Calculations on Sn substituting for Ti in a sheet of TiZrTaSe6 (1 in 4) with WC (remark: doubtful: it includes the strain energy of another functional's geometry) yield a ΔE_sub of 2.78 eV.